Computed values

- tetragonal rutile O₂Sn, N(O) defect, charge +3, spin 1, about C1 symmetry, nucleus: Sn with 4 O at 1.92 to 2.07 Å and 1 N at 2.22 Å, 2.22 Å from the atom with the most spin: hybrid DFT (HSE06) (remark: this charge is never the stable one; the isotropic part lacks core polarization) principal ¹¹⁹Sn hyperfine coupling constant of smallest magnitude -44.8 MHz, ¹¹⁹Sn HFC tensor principal value (second largest in magnitude) -49.3 MHz, largest-magnitude ¹¹⁹Sn A-tensor principal component -111 MHz